Bi1 Sb3 Se2 Te4, 2D form; PBEsol+D3(BJ); calculated widest gap near the Fermi level: 0.704 eV; calculated gap between filled and empty levels: 0.704 eV
GaAl2PAs2 (space group P3m1), neutral Ga vacancy, 24-atom cell; LDA (remark: doubtful); calculated widest gap near the Fermi level: 1.104 eV